DFT results

amorphous InGaZnO4 of low density (4.75 g/cm³), Zn atom (bonded to 4 O at 1.92 to 2.04 Å), defect-free, quenched sample 1 by DFT-r2SCAN (remark: such values missed their lab check; a learned potential made the glass) → ⁶⁷Zn C_Q 23.1 MHz, η_Q 0.41